At the DFT-r2SCAN level, ZnPt2Ca (R-3m, rhombohedral) shows a shear modulus G of 58.0 GPa, a Young modulus of 152 GPa, a ν of 0.31, a calculated density of 11.5 g/cm3, a hydrostatic bulk modulus of 133 GPa and a universal anisotropy index A^U of 0.34. At the DFT-r2SCAN level, RhNb2Ti2 (I4/mmm, tetragonal) shows a shear modulus G of 55.1 GPa, a Young modulus of 149 GPa, a ν of 0.35, a calculated density of 7.83 g/cm3, a hydrostatic bulk modulus of 170 GPa and a universal anisotropy index A^U of 0.14. At the DFT-r2SCAN level, ZnMn4Hf (F-43m, cubic) shows a shear modulus G of 66.5 GPa, a Young modulus of 149 GPa, a ν of 0.12, a calculated density of 8.73 g/cm3, a hydrostatic bulk modulus of 64.7 GPa and a universal anisotropy index A^U of 0.10. According to r²SCAN+rVV10, SnBiAgS4 (Imma, orthorhombic) has a shear modulus G of 17.5 GPa, a Young modulus of 48.0 GPa, a ν of 0.37, a calculated density of 5.52 g/cm3, a hydrostatic bulk modulus of 63.4 GPa and a universal anisotropy index A^U of 1.1. According to DFT-r2SCAN, Zn15Ni (P-6m2, hexagonal) has a shear modulus G of 51.4 GPa, a Young modulus of 132 GPa, a ν of 0.29, a calculated density of 7.92 g/cm3, a hydrostatic bulk modulus of 105 GPa and a universal anisotropy index A^U of 0.28. According to r²SCAN+rVV10, C17H19ClN2O3 (C2, monoclinic) has a shear modulus G of 6.0 GPa, a Young modulus of 16.2 GPa, a ν of 0.34, a calculated density of 1.50 g/cm3, a hydrostatic bulk modulus of 16.1 GPa and a universal anisotropy index A^U of 1.8. According to DFT-r2SCAN, Ta4SnGeC2 (P-6m2) has a shear modulus G of 94.9 GPa, a Young modulus of 246 GPa, a ν of 0.29, a calculated density of 13.1 g/cm3, a hydrostatic bulk modulus of 197 GPa and a universal anisotropy index A^U of 0.76. According to DFT-r2SCAN, AuCaF4 (I4/mcm, tetragonal) has a shear modulus G of 30.6 GPa, a Young modulus of 81.8 GPa, a ν of 0.33, a calculated density of 6.14 g/cm3, a hydrostatic bulk modulus of 80.8 GPa and a universal anisotropy index A^U of 0.15. According to DFT-r2SCAN, AlPd6Nb (P4/mmm, tetragonal) has a shear modulus G of 88.2 GPa, a Young modulus of 230 GPa, a ν of 0.31, a calculated density of 10.6 g/cm3, a hydrostatic bulk modulus of 198 GPa and a universal anisotropy index A^U of 0.41. At the DFT-r2SCAN level, Sr6CuC2N7 (P2_1/c, monoclinic) shows a shear modulus G of 28.7 GPa, a Young modulus of 74.7 GPa, a ν of 0.30, a calculated density of 4.24 g/cm3, a hydrostatic bulk modulus of 62.6 GPa and a universal anisotropy index A^U of 0.33. At the DFT-r2SCAN level, ScTi4S8 (R-3m) shows a shear modulus G of 49.3 GPa, a Young modulus of 120 GPa, a ν of 0.21, a calculated density of 3.32 g/cm3, a hydrostatic bulk modulus of 67.8 GPa and a universal anisotropy index A^U of 0.52. At the DFT-r2SCAN level, NiSc2Ge2 (C2/m, monoclinic) shows a shear modulus G of 66.4 GPa, a Young modulus of 167 GPa, a ν of 0.26, a calculated density of 5.75 g/cm3, a hydrostatic bulk modulus of 114 GPa and a universal anisotropy index A^U of 0.04.